ωB97M-V/SMD//B3LYP-D4 predicts that the second transition state in the aqueous cleavage of the Zr-O bond of Zr(OH)3-OZr(OH)3 (a cluster model of ZrO2) by acetic acid (3 further explicit waters, etchant at 1 mol/L, a path on which the metal first binds the new group; at this point: H transfer) has a Wiberg bond order between the central Zr and the leaving O of 0.26, a partial charge on the central Zr from IAO population analysis of 1.72 e and an IAO partial charge of the leaving oxygen atom of -0.76 e.

ωB97M-V/SMD//B3LYP-D4 predicts that the transition structure of the aqueous acid hydrolysis (H3O⁺) of Zr-O in the Zr(OH)3-OZr(OH)3 model cluster of ZrO2 (no further explicit waters, etchant at 1 mol/L, hydrolysis; at this point: Zr-O breaks) has a Wiberg bond order between the central Zr and the leaving O of 0.04, a partial charge on the central Zr from IAO population analysis of 1.89 e and an IAO partial charge of the leaving oxygen atom of -0.82 e.

ωB97M-V/SMD//B3LYP-D4 predicts that the first intermediate in the aqueous cleavage of the Zr-O bond of Zr(OSiH3)2(OH)-OSiH3 (a cluster model of a silicate of Zr) by H3PO4 (3 further explicit waters, etchant at 1 mol/L, a path on which the metal first binds the new group; at this point: with the bond whole and a new group other than water on the metal) has a Wiberg bond order between the central Zr and the leaving O of 0.66, a partial charge on the central Zr from IAO population analysis of 1.73 e and an IAO partial charge of the leaving oxygen atom of -0.94 e.

ωB97M-V/SMD//B3LYP-D4 gives the third intermediate in the aqueous cleavage of the Zr-O bond of Zr(OH)F2-OZr(OH)3 (a cluster model of ZrO2) by H2O2 (keeping its O-O bond) (3 further explicit waters, etchant at 1 mol/L, a path on which the metal first binds the new group; at this point: with the bond whole and a new group other than water on the metal) a Wiberg bond order between the central Zr and the leaving O of 0.46, a partial charge on the central Zr from IAO population analysis of 1.76 e and an IAO partial charge of the leaving oxygen atom of -0.83 e.